Crystal & Case & Method & Remark & Bader charge of the reacting Ru atom at the transition state [e] & Bader charge of the reacting C atom at the transition state [e] & Bader charge of the reacting H atom at the transition state [e] \\
\hline
Ru (0001), bare & reaction Hf(NMe2)4 → C8H23HfN4* + H* (by C-H scission; Hf(NMe2)4 = tetrakis(dimethylamido)hafnium) at a full inhibitor layer of 1,2,4-triazole (bound by triazole → C2H3N3*; 3.8 per nm²), less one molecule per cell,, 1.57 nm² cell & r2SCAN+rVV10 & an unconfirmed saddle & 0.09 & 0.23 & -0.08 \\